DFT results

Calculations on an O vacancy defect adjacent to a substitutional Al impurity at the Ge site in rutile germanium(IV) oxide in P4<sub>2</sub>/mnm, #136 (charge 0, spin 1/2, about C2v symmetry, nucleus: Ge with 5 O at 1.83 to 1.90 Å, with the most spin, mean of 2 alike) with DD-PBE0 on HSE06 geometries (remark: this charge is never the stable one; the isotropic part lacks core polarization) yield an isotropic ⁷³Ge hyperfine coupling a of -213 MHz and an axial ⁷³Ge hyperfine coupling b (A∥ = a + 2b) of -7.08 MHz.
Calculations on Mn on Ge's site in diamond-cubic Ge in Fd-3m (at the measured lattice, charge -2, spin 5/2, about Td symmetry, nucleus: Ge with 4 Ge at 2.43 to 2.46 Å, 3.99 Å from the atom with the most spin, mean of 12 alike) with PBEsol on HSE06 geometries (remark: the isotropic part lacks core polarization) yield an isotropic ⁷³Ge hyperfine coupling a of -3.99 MHz and an axial ⁷³Ge hyperfine coupling b (A∥ = a + 2b) of -0.14 MHz.